Calculated properties

We ran r2SCAN+rVV10 with HSE06 band edges on a film of MgCN2(01-12) on In2O3(100) and found that its Ev(MgCN2) - Ev(In2O3) is 0.348 eV and its Ec(MgCN2) - Ec(In2O3) is 2.77 eV.

When Fm-3m TiN(100) on Pnnm CaCl2(100) is calculated with r2SCAN+rVV10, the shortest nearest-neighbor distance across the interface is 2.72 angstrom and the interface dipole barrier is -0.467 eV.

We ran r2SCAN+rVV10 with HSE06 band edges on a film of P(010) on MoSe2(0001) and found that its Ev(P) - Ev(MoSe2) is 0.873 eV and its Ec(P) - Ec(MoSe2) is -0.136 eV.

When a film of Fe(110) on TiO2(110) (brookite type) is calculated with r2SCAN+rVV10 with HSE06 band edges, the Schottky barrier to the conduction band is 0.405 eV.

When P-3m1 La2O2S(0001) on P-3m1 La2O3(0001) is calculated with r2SCAN+rVV10, the work of interfacial separation is 1.89 J/m2, the shortest nearest-neighbor distance across the interface is 2.45 angstrom and the interface dipole barrier is 0.106 eV.

When Pnma SrZnO2(101) on F-43m InSb(100) is calculated with r2SCAN+rVV10 with HSE06 band edges, the Ev(SrZnO2) - Ev(InSb) is -2.58 eV.

When In0.1875Al0.0625Ga0.75N/AlN on Al0.3125Ga0.6875N(10−10) is calculated with HSE06 with spin–orbit coupling, the Ec(AlN) - Ec(In0.1875Al0.0625Ga0.75N) is 1.60 eV, the computed band gap Eg of In0.1875Al0.0625Ga0.75N is 2.76 eV and the computed band gap Eg of AlN is 5.32 eV.

We ran r2SCAN+rVV10 on IrO2(100)/BaF2(110) and found that its shortest nearest-neighbor distance across the interface is 2.01 angstrom and its interface dipole barrier is 3.51 eV.

When 1L-PtSSe/1L-HfS2 is calculated with r2SCAN+rVV10, the E_bind is 14.4 meV/Å², the vdW gap width is 3.39 angstrom and the interfacial dipole step ΔV is -0.0628 eV.

We ran r2SCAN+rVV10 with HSE06 band edges on a film of hexagonal GaN(10-10) on SiC(110) [F-43m], lattice match 3 and found that its Ev(GaN) - Ev(SiC) is -0.790 eV and its Ec(GaN) - Ec(SiC) is 0.186 eV. As measured, the interface of GaN with SiC has a valence band offset of 0.48 eV (in size, (0001) face, type II, capacitance-voltage). As measured, the interface of SiC with GaN has a conduction band offset of 0.62 eV (in size, on 6H-SiC, type-II).

We ran r2SCAN+rVV10 on Fm-3m TiN(100) on P4/mmm TiAlN2(110) [rock salt (100)], fit 2 and found that its work of interfacial separation is 3.47 J/m2, its shortest nearest-neighbor distance across the interface is 1.98 angstrom and its contact potential difference V_CPD is 0.334 eV.

We ran r2SCAN+rVV10 on tetragonal yttrium nickel silicide YNi2Si2 in I4/mmm, tetragonal (partner: Mg(0001), face: (1 1 0)) and found that its adhesion energy per unit area on Mg(0001) calculated with r2SCAN+rVV10 is 3.03 J/m2 and its adhesion-to-cohesion ratio for contact with magnesium (0001) at the r²SCAN-rVV10 level is 2.14.

We ran r2SCAN on YOs4Si2 in P42/mnm and found that its rigidity modulus is 109 GPa and its modulus of elasticity in tension is 287 GPa.

We ran r2SCAN+rVV10 on IrO2(100)/YScO3(100) (remark: this method failed a lab check: work of separation) and found that its work of interfacial separation is 3.01 J/m2.

When a film of Bi2Se3(0001) on Bi2S3(100) is calculated with r2SCAN+rVV10 with HSE06 band edges, the Ev(Bi2Se3) - Ev(Bi2S3) is 0.269 eV and the Ec(Bi2Se3) - Ec(Bi2S3) is -1.14 eV.

When a film of KF(100) on Bi2SiO5(100) is calculated with r2SCAN+rVV10 with HSE06 band edges, the Ev(KF) - Ev(Bi2SiO5) is -2.49 eV and the Ec(KF) - Ec(Bi2SiO5) is 2.17 eV.

When cubic Ga8As7N in F-43m, cubic is calculated with r2SCAN, the atomic volume is 21.1 A^3/atom.

When Al(100)/NaCl(100) is calculated with r2SCAN+rVV10 (remark: this method failed a lab check: work of separation), the work of interfacial separation is 0.250 J/m2.

When iron in copper is calculated with r2SCAN, the pure-metal stacking-fault energy is 51.1 mJ/m² and the solute misfit volume is 1.30 Å³.

When the junction between SrZrO3 and AgNbO3 (substrate: PrScO3(001)) is calculated with a dielectric-dependent hybrid with spin–orbit coupling, the Ev(SrZrO3) - Ev(AgNbO3) is -1.35 eV, the computed band gap Eg of SrZrO3 is 5.88 eV and the computed band gap Eg of AgNbO3 is 2.21 eV.

We ran r2SCAN on Be2Ga5Si2BAs10 in I-4 and found that its crystal density is 4.87 g/cm^3, its decomposition energy (negative if stable) is 43 meV per atom and its cohesive energy per atom is 3.62 eV atom⁻¹.

When BaHCl(001)/Ag2BaGeS4(001) is calculated with r2SCAN+rVV10, the work of interfacial separation is 0.275 J/m2, the shortest nearest-neighbor distance across the interface is 3.07 angstrom and the interface dipole barrier is 0.0771 eV.

When Ti2C(100)/MgO(100), lattice match 2 is calculated with r2SCAN+rVV10 (remark: this method failed a lab check: work of separation), the work of interfacial separation is 0.622 J/m2.

We ran r2SCAN on the GaN–a-Y0.6Si0.4O1.7 interface (remark: a learned potential made the glass) and found that its density of the dielectric is 4.06 g/cm^3 and its high-frequency dielectric constant of the insulator is 3.13.

When Fm-3m CaS(100) on P-3m1 Ba3MgNb2O9(01-11) is calculated with r2SCAN+rVV10 with HSE06 band edges, the Ev(CaS) - Ev(Ba3MgNb2O9) is 1.91 eV and the Ec(CaS) - Ec(Ba3MgNb2O9) is 1.05 eV.

When V(110) on MgF2(110) (rutile structure) is calculated with r2SCAN+rVV10 with HSE06 band edges, the Schottky barrier to the conduction band is 2.57 eV.

When Im-3m Fe(110) on P31c Si3N4(10-10) is calculated with r2SCAN+rVV10, the shortest nearest-neighbor distance across the interface is 1.96 angstrom and the interface dipole barrier is -0.910 eV.

We ran HSE06 with spin–orbit coupling on In0.25Ga0.75As0.3125Sb0.6875/In0.25Al0.75As0.5Sb0.5 on InAs(001) and found that its Ec(In0.25Al0.75As0.5Sb0.5) - Ec(In0.25Ga0.75As0.3125Sb0.6875) is 0.609 eV, its Ev(In0.25Ga0.75As0.3125Sb0.6875) - Ev(In0.25Al0.75As0.5Sb0.5) is 0.466 eV, its computed band gap Eg of In0.25Ga0.75As0.3125Sb0.6875 is 0.336 eV and its computed band gap Eg of In0.25Al0.75As0.5Sb0.5 is 1.41 eV.

We ran r2SCAN on the tetragonal Th-Zr-Ir compound Th2Zr2Ir(001) surface in I4/mmm, tetragonal and found that its surface energy is 0.83 J/m2.

We ran r2SCAN+rVV10 on Ag(111)/BaF2(111) and found that its shortest nearest-neighbor distance across the interface is 2.58 angstrom and its interface dipole barrier is 0.995 eV.

We ran r2SCAN on HfN in P-6m2 and found that its first-step mass gain due to Ni uptake is 15.2 %.

We ran r2SCAN+rVV10 on PdCoO2(0001)/AlGaN2(100) [wurtzite (11-20)] (remark: this method failed a lab check: work of separation) and found that its work of interfacial separation is 3.49 J/m2.